The etch step (*O)SiF3 + HCl(g) → *OH + SiClF3(g) (HCl breaking the last Si-O back bond; once the site has reacted with 2 HF) on α-quartz SiO2(10-10) at 7.6 vicinal silanol groups/nm² (supercell cross-section 1.31 nm²) was studied in r²SCAN+rVV10 (remark: this method missed its lab check on barriers; a higher saddle may lie on the way), where its activation energy Ea with respect to the adsorbed reactant state equals 1.42 eV, its ΔE‡ measured from the separated reactants equals 0.97 eV and its backward barrier from the surface-bound products equals 0.96 eV.

Within r²SCAN+rVV10, the etch step (*Ge)2(*GeH)Ge(SH) + HF(g) + H2O(g) → (*Ge)2(*GeH)GeF + H2O(g) + H2S(g) (HF replacing SH, with H2O as the proton's relay) on germanium (100)-(2×1) whose dimers each hold one SH and one hydrogen, with all SH on the same side of the row (site Ge starting with bonds to S at 2.26 Å and to Ge at 2.45, 2.46, 2.50 Å, 1.28 nm² cell) (remark: this method missed its lab check on barriers) is found to have an energy barrier from the adsorbed state of 1.09 eV, an energy of the TS referenced to the separated reactants of -0.07 eV, a backward barrier from the adsorbed product state of 0.09 eV and an Ea,overall (largest rise from any state to a later one, incl. desorption) of 1.35 eV.